Task: estimate the r2SCAN+rVV10 result for melt-quenched amorphous Si35.2O53.8N11 (remark: a learned potential made the glass; the cells have voids).
Answer: κ_min (Cahill-Pohl, 300 K) 1.2 W m-1 K-1, glass-limit thermal conductivity from Cahill's formula for T ≫ ΘD 1.5 W m-1 K-1, P-wave velocity VP 6.95 km s⁻¹ and shear wave speed 4.07 km s⁻¹

Q: What does r2SCAN+rVV10 give for melt-quenched amorphous Hf25.5Lu5.6Al3.8O65.1 (remark: a learned potential made the glass; this method failed its lab check; its conductivities tend to be low)?
A: The Allen-Feldman thermal conductivity at 300 K is 0.805 W m-1 K-1 and the thermal diffusivity (300 K) is 0.321 mm²/s.

Q: What does r2SCAN+rVV10 give for melt-quenched amorphous antimony-tellurium (39 at.% Sb and 61 at.% Te) (remark: a learned potential made the glass; its conductivities tend to be high)?
A: The κ_min (Cahill-Pohl, 300 K) is 0.23 W m-1 K-1, the glass-limit thermal conductivity from Cahill's formula for T ≫ ΘD is 0.24 W m-1 K-1, the P-wave velocity VP is 2.22 km s⁻¹ and the shear wave speed is 1.18 km s⁻¹.

Task: estimate the r2SCAN+rVV10 result for melt-quenched amorphous germanium-selenium-sulfur (48 at.% Ge, 5 at.% Se and 47 at.% S) (remark: a learned potential made the glass).
Answer: specific heat capacity in the harmonic approximation at 100 K 0.267 J/g·K, specific heat capacity in the harmonic approximation at 150 K 0.342 J/g·K, specific heat capacity in the harmonic approximation at 200 K 0.384 J/g·K, specific heat capacity in the harmonic approximation at 250 K 0.409 J/g·K, specific heat capacity in the harmonic approximation at 300 K 0.423 J/g·K and specific heat capacity in the harmonic approximation at 400 K 0.440 J/g·K

Q: What does r2SCAN with HSE06's shift give for melt-quenched amorphous Li15.2Al14.8Si13.4O56.6 (remark: a learned potential made the glass)?
A: The calculated Tauc optical gap is 6.164 eV and the refractive index (633 nm) is 1.581.

Task: estimate the r2SCAN+rVV10 result for amorphous Ga39Sn39Zn22 oxide (remark: a learned potential made the glass; this method failed its lab check; its conductivities tend to be low).
Answer: Allen-Feldman thermal conductivity at 600 K 0.952 W m-1 K-1

Task: estimate the HSE06 result for Al-site La (La_Al) in melt-quenched amorphous Al2SiO5 (average over sites) (remark: this method failed its lab check; a learned potential made the glass; HSE06 spreads holes too much in silica).
Answer: (1+/0) donor level above the valence band 0.50 eV and (1+/0) donor level below the conduction band 5.24 eV

Q: What does r²SCAN give for amorphous tantalum-titanium-niobium-boron (39 at.% Ta, 29 at.% Ti, 8 at.% Nb and 24 at.% B) (remark: a learned potential made the glass)?
A: The specific heat capacity in the harmonic approximation at 500 K is 0.249 J/g·K and the specific heat capacity in the harmonic approximation at 600 K is 0.253 J/g·K.

Task: estimate the r2SCAN+rVV10 result for amorphous TiO2-SiO2-HfO2 (molar ratio 39:37:24) (remark: a learned potential made the glass).
Answer: specific heat capacity in the harmonic approximation at 100 K 0.186 J/g·K, specific heat capacity in the harmonic approximation at 150 K 0.289 J/g·K, specific heat capacity in the harmonic approximation at 200 K 0.372 J/g·K, specific heat capacity in the harmonic approximation at 250 K 0.438 J/g·K, specific heat capacity in the harmonic approximation at 300 K 0.490 J/g·K and specific heat capacity in the harmonic approximation at 400 K 0.562 J/g·K

Q: What does r2SCAN+rVV10 give for melt-quenched amorphous Hf13.5Y9.4Ta9.1La1.7O66.3 (remark: a learned potential made the glass)?
A: The specific heat capacity in the harmonic approximation at 100 K is 0.134 J/g·K, the specific heat capacity in the harmonic approximation at 150 K is 0.197 J/g·K, the specific heat capacity in the harmonic approximation at 200 K is 0.246 J/g·K, the specific heat capacity in the harmonic approximation at 250 K is 0.282 J/g·K, the specific heat capacity in the harmonic approximation at 300 K is 0.309 J/g·K and the specific heat capacity in the harmonic approximation at 400 K is 0.342 J/g·K.

Q: What does r2SCAN+rVV10 give for amorphous Si52Ge34Al14 oxide (remark: a learned potential made the glass)?
A: The electronic dielectric constant εel is 2.42 and the εs is 5.15.

Q: What does r2SCAN+rVV10 give for melt-quenched amorphous germanium-tellurium-selenium (33 at.% Ge, 40 at.% Te and 27 at.% Se) (remark: a learned potential made the glass)?
A: The specific heat capacity in the harmonic approximation at 500 K is 0.255 J/g·K and the specific heat capacity in the harmonic approximation at 600 K is 0.256 J/g·K.

Q: What does r²SCAN give for melt-quenched amorphous Si24.1Al10B6O34.7N25.1 (remark: a learned potential made the glass)?
A: The low-frequency dielectric constant is 6.271.

Q: What does HSE06 give for amorphous Ge19Te81 (remark: a learned potential made the glass)?
A: The calculated bandgap without tail states is 1.266 eV.

Task: estimate the r²SCAN result for melt-quenched amorphous Si24.5B9.5Al5.4Zr2.1O24.6N33.9 (remark: a learned potential made the glass).
Answer: low-frequency dielectric constant 7.277

Q: What does r2SCAN+rVV10 give for melt-quenched amorphous germanium-tellurium-selenium (34 at.% Ge, 16 at.% Te and 50 at.% Se) (remark: a learned potential made the glass)?
A: The specific heat capacity in the harmonic approximation at 100 K is 0.206 J/g·K, the specific heat capacity in the harmonic approximation at 150 K is 0.245 J/g·K, the specific heat capacity in the harmonic approximation at 200 K is 0.264 J/g·K, the specific heat capacity in the harmonic approximation at 250 K is 0.274 J/g·K, the specific heat capacity in the harmonic approximation at 300 K is 0.280 J/g·K and the specific heat capacity in the harmonic approximation at 400 K is 0.286 J/g·K.